ωB97M-V//ωB97X-D3(BJ) (ωB97X-V for some structures) predicts that the gas-phase ligand exchange WO(CH3)F3 + Al(CH3)3 → WO(CH3)2F2 + Al(CH3)2F (remark: not checked against measurements) has an activation enthalpy at 298 K relative to the separated reactants on the singlet surface of -53.8 kJ mol⁻¹.

transition-state theory on r2SCAN+rVV10 with PBEsol's prefactor predicts that one Cu atom adsorbed on two Co monolayers grown pseudomorphically on Rh(111) (remark: not checked against measurements; the search for paths was incomplete; a lower site may have been missed; the adatom is metastable, as it's lower once it enters or rearranges the surface; the added element's arrangement is assumed; the prefactor is assumed, and may be tenfold off) has an adatom-surface atom exchange rate per path at 25 °C of 210000 s⁻¹, an adatom-surface atom exchange rate per path at 100 °C of 5.5e+06 s⁻¹, an adatom-surface atom exchange rate per path at 250 °C of 2.3e+08 s⁻¹ and an adatom-surface atom exchange rate per path at 400 °C of 1.8e+09 s⁻¹.

r2SCAN+rVV10 gives the etch step *NH2 + *NH → *N + NH3(g) (NH3 forming from NH2 and a neighbouring NH; once the site has reacted with 3 HBr) on pristine AlN(10-10) (0.93 nm² cell) (remark: charges from the smooth valence density) a Bader charge of the reacting H atom at the transition state of 0.42 e.

HSE06 on r2SCAN+rVV10 geometries gives wurtzite Zn₀.₆₇Mg₀.₃₃O in which Na replaces 8.33% of the cations and 4.17% of the O sites are left vacant for charge compensation (stress-free, one quasi-random Zn28Mg16Na4O46 cell) (remark: this method missed its lab check) a computed bandgap energy (counting any defect levels) of 3.02 eV.

PBEsol predicts that the band of the symmetric N-C stretch of CH3 bonded to N (4 modes per cell) at the reacting site after the step Ti(NMe2)4 → Ti(NMe2)3* + NMe2* on Ru(0001) + 1/4 ML O (hcp hollows, 2×2) (1.0 nm² cell) (remark: not checked against measurements; the product may have lower forms) has an integrated IR absorption intensity per cell, polarised along the surface normal of 37 km/mol.

DD-r2SCAN predicts that the point defect In_{Al} in α-Al₂O₃ (R-3c, No. 167) (net spin 1 μB at charge -1 and 0 μB at charge -2) (remark: one charge is never the lowest (negative U)) has a ΔQ (-1/-2) of 2.49 amu^½ Å and a max. atomic displacement, -1/-2 of 0.19 Å.

r²SCAN predicts that a Ga atom (bonded to 4 O at 1.85 to 1.86 Å) in amorphous 3:1:1 indium-gallium-zinc oxide (defect-free, quenched sample 7) (remark: such values missed their lab check; a learned potential made the glass) has a ⁷¹Ga quadrupolar coupling constant C_Q of -13.7 MHz and an EFG asymmetry parameter η of 0.77.

r2SCAN+rVV10 on rescaled r2SCAN geometries gives H at a vacancy trap on the Nb sublattice of NbB₂ (niobium boride) (P6/mmm, No. 191) (remark: not checked against measurements; the real crystal is probably full of vacancies, unlike this ideal one) a log10 of the vacancy concentration per host atom required to trap 50% of the H at 100 °C of -16.2, a log10 of the vacancy concentration per host atom required to trap 50% of the H at 400 °C of -9.4 and a log10 of the vacancy concentration per host atom required to trap 50% of the H at 800 °C of -6.4.

HSE06 predicts that V_Ga near the interface of SiO₂ with the (1-100) face of GaN (3.4 Å into the GaN from interface 2, at a site bonded to 4 N) (remark: one site in one model; the defect moves or rebonds away from this site) has a total spin magnetization in charge state +4 of 1 μ_B, a smallest N-N interatomic distance across the vacant site (charge state +4) of 1.10 Å and a highest Hirshfeld atomic spin density, on N, q = +4 of 0.75 μ_B.

r²SCAN gives an O atom (bonded to 1 In and 3 Zn; 2.94 Å from the defect) at an O vacancy (charge +2; the missing O was bonded to 1 In and 3 Zn; nearest metals Zn at 2.3 Å, Zn at 2.3 Å, Zn at 2.5 Å, In at 2.5 Å and Zn at 3.1 Å) in amorphous In-Zn-O with In:Zn = 1:3 (remark: such values missed their lab check; a learned potential made the glass; includes a lasting rearrangement of the glass) an electric quadrupole coupling constant C_Q of the O-17 nucleus of 2.61 MHz and an EFG asymmetry parameter η of 0.64.

HSE06-D3(BJ)//r2SCAN+rVV10 gives the reaction O-SiH2(NEt2)* + H2O → O-SiH2(OH)* + HNEt2 (co-reactant's ligand exchange; following O-H* + SiH2(NEt2)2 → O-SiH2(NEt2)* + HNEt2; the grafted Si is bonded to one O of the surface) on hydroxylated m-HfO₂(-111) (2.3 terminal OH nm⁻², 2.3 bridging OH nm⁻²) (1.31 nm² cell) (remark: not checked against measurements) an energy of adsorption before reaction, with negative values for bound states of -1.36 eV, an E_rxn (separated products vs. separated reactants) of -0.33 eV and an energy of reaction from isolated reactants to isolated products, at the best site identified of -0.62 eV.

HSE06 on r2SCAN geometries predicts that an H on metal at an O vacancy holding two H (charge 0) in amorphous 1:4:1 indium-gallium-zinc oxide (remark: such values missed their lab check, which had only other elements; a learned potential made the glass; some sites include a lasting rearrangement of the glass) has a site-averaged ²H NMR quadrupolar coupling magnitude C_Q (16 sites) of 0.071 MHz, a minimum magnitude of the ²H quadrupolar coupling constant C_Q over 16 sites of 0.042 MHz, a largest absolute ²H quadrupole coupling constant C_Q among 16 sites of 0.099 MHz, a 1σ scatter of absolute ²H C_Q values over 16 sites of 0.016 MHz, a mean ²H abs(C_Q), 6 sites bonded to 1 Ga of 0.076 MHz and a size of the quadrupole coupling C_Q of ²H, mean over the 3 sites where it's bonded to 1 Ga and 1 Zn of 0.072 MHz.

ωB97X-D3(BJ) predicts that the gas-phase reaction RuCp2 + Si(NH2)(OSiH3)3 → Ru(NH2)Cp + Si(OSiH3)3(cyclo[CHCHCHCHCH]) (second reactant: a molecular model of an amino group on oxide; surface modeled: silicon oxynitride) has an interatomic distance R(Ru-N) of the newly created bond in the first product of 1.90 Å, a first-product Mayer bond order for the newly created Ru–N bond of 0.90, a Ru Hirshfeld charge (first product) of 0.33 e, a Si-C distance (new bond, second product) of 1.87 Å, a Mayer's bond order for the new silicon-carbon bond in the second-listed product of 0.98 and a q(Si) (Hirshfeld, reaction site, second product) of 0.56 e.

one-shot HSE06 on r2SCAN+rVV10 orbitals and geometries predicts that an unsupported (0001)-oriented slab of 6 cation layers from the P-3m1 hexagonal polymorph of La₂O₃ (indexed on a 3.9 × 3.9 × 6.1 Å cell, 2×2 cell, bare, doped with 1 Al for La per 53 Å² cell, dopants in the outermost cation layer) (remark: not checked against measurements; includes a lasting rearrangement of the host) has a solution energy (taking up corundum and giving off hexagonal La2O3) of 0.618 eV per Al.

r2SCAN+rVV10 gives the band of the rock of CH3 bonded to Al (the higher in wavenumber of 2 such; one mode per cell) at the reacting site after the step AlMe2* → AlMe* + Me* (earlier: AlMe3 monomer dissociates at its bond to Me) on uncovered amorphous InGaZnO₄ (1.2 nm² cell) (remark: such values missed their lab check in r2SCAN+rVV10; one small patch, and a learned potential made the glass; the product may have lower forms) a harmonic frequency of 713 1/cm.

optB88-vdW//rev-vdW-DF2 predicts that NH(ads) on NiAl(100) with Al termination (remark: the same calculation in rev-vdW-DF2 missed its lab check) has a ΔE_form (ref. NH₃(g) and H₂(g)) of -1.09 eV.

HISS predicts that an H-decorated O vacancy near the Al₂O₃ interface on the In-terminated InAs(001) surface (0.4 Å into the amorphous Al2O3 from interface 1, the upper cation-terminated (001) face of InAs against Al2O3) (remark: one site in one model; one charge is only metastable; includes a wider rearrangement of the stack; the same calculation in HSE06 missed its lab check) has a trap energy E_T − E_V for the +1/0 transition, with respect to the InAs valence band of 1.38 eV and a trap energy E_T − E_V for the +1/-1 transition, with respect to the InAs valence band of 1.33 eV.

PBEsol predicts that the Fᵢ-Fᵢ complex in Ge (at the measured lattice, charge 0, C2h symmetry) (remark: the cell may be too small) has a smallest bond length r(F–Ge) at the defect centre (64-site cell, one-point Brillouin-zone sampling) of 1.979 Å and a F–Ge bond length (2nd shortest at the defect, 64-site supercell, single k-point) of 1.979 Å.

r2SCAN with HSE06 band edges predicts that interstitial N in CuAu-ordered GaAlAs2 (P-4m2) (an ordered alloy, in the growth that favours it most, with chemical potentials relative to the elements of -2.01 eV for N) (remark: a lower state may be missing; the defect may not keep this charge in a larger cell; not checked against measurements) has a defect formation energy ΔH_D,q (q = +2, E_F = E_V) of 4.24 eV.

DD-RSH-CAM gives the point defect Gd_{Nb} in zeta-Nb₂O₅ (remark: a charge may not be stable; 4f levels left out) an acceptor ionization energy (-/0) of 1.84 eV and an E_c − ε(-/0) of 2.98 eV.

RPBE on rescaled rev-vdW-DF2 geometries predicts that outward diffusion of F at the Si/Ti-terminated C54-TiSi2(131) surface (axes a < b < c, the most weakly bound atom of an adsorbed layer of 5.4 F atoms/nm² (4 per cell), with the others left on the surface, from its most stable site 2.15 to 4.3 Å deep to that up to 2.15 Å deep) (remark: not checked against measurements; metastable, as a structure with a displaced host atom lies lower; the saddle leads to a state with a displaced host atom) has an effective barrier for the overall process, ZPE not included of 1.25 eV.

r2SCAN+rVV10 predicts that the etch step (*N)(*O)2Si(NH2) + HF(g) + H2O(g) → (*O)2SiF(NH2) + *NH + H2O(g) (HF breaking the Si-N back bond, with H2O as the proton's relay) on amorphous Si2N2O with 1.7 NH2, 3.4 OH and 3.4 NH per nm² (at the Si that starts bonded to O at 1.63, O at 1.64, N at 1.71 and N at 1.72 Å, whose 1.72 Å bond breaks, 1.18 nm² cell) (remark: not checked against measurements; one patch of a glass that a learned potential made; one site of one small amorphous model; the surface is metastable, as it has a lower form) has a co-adsorption energy of the two reactant molecules (negative if bound) of -1.72 eV.

HISS gives a vacancy of N in h-BN (P63/mmc) (net spin 1 μB at charge 0 and 0 μB at charge -1) (remark: such values missed their lab check) a vertical emission energy for radiative electron capture at charge state 0 of 0.58 eV, a vertical photoionization energy for electron emission from charge state -1 of 2.24 eV, a vertical PL energy, valence band hole captured by the defect at q = -1 of 4.02 eV and a vertical valence-band-to-defect transition energy, initial charge 0 of 5.68 eV.

RPBE//rev-vdW-DF2 gives the reaction Ni(CH2CHCH2)2* → Ni(CH2CHCH2)(CH2CCH2)* + H* on Ni-terminated δ-Ni2Si(100) (axes b < a < c) precovered with 8.6 SiCl per nm² (1.05 nm² cell) (remark: the surface itself rearranges; the layer rearranges into a lower form than its reference; an adsorbed state may be short-lived; the layer has a lower arrangement that the search missed; the layer rearranges into a higher form than its reference, and a lower one may exist; the barrier may be too low, as DFT didn't follow the whole path) a reverse activation barrier from the separately adsorbed products of 4.08 eV.